Simulation summary

compound	space group	system	method	remark	principal component of A(¹⁷O) with the smallest absolute value [MHz]	¹⁷O principal hyperfine coupling constant (middle by magnitude) [MHz]	¹⁷O principal hyperfine coupling constant (largest in magnitude) [MHz]	core spin-polarisation contribution to A_iso(¹⁷O) [MHz]
rock-salt magnesium monoxide	-	Fe atom occupying a Mg lattice site, charge -1, spin 3/2, about D2h symmetry, nucleus: O with 5 Mg at 2.00 to 2.08 Å and 1 Fe at 2.23 Å, 2.23 Å from the atom with the most spin, mean of 4 alike	HSE06	-	-8.98	-9.93	-14.5	0.69
alpha-Al2O3	R-3c	interstitial W, charge +2, spin 1, about S6 symmetry, nucleus: O with 4 Al at 1.81 to 1.98 Å, 4.47 Å from the atom with the most spin, mean of 6 alike	HSE06	-	-0.16	-0.18	-0.68	0.05
monoclinic HfO2	P21/c	Ag on Hf's site, charge -2, spin 1/2, about C1 symmetry, nucleus: O with 3 Hf at 2.08 to 2.20 Å and 1 Ag at 2.13 Å, 2.13 Å from the atom with the most spin	HSE06	-	-25.3	-25.4	-63.6	10.1
β-gallium sesquioxide	C2/m, no. 12	Br atom occupying an O lattice site, charge +2, spin 1/2, on the O site with 3 Ga at a mean 1.91 Å, about C1 symmetry, nucleus: O with 3 Ga at 1.93 to 2.16 Å, with the most spin	HSE06	this charge is never the stable one	27.9	29.3	-277	88.2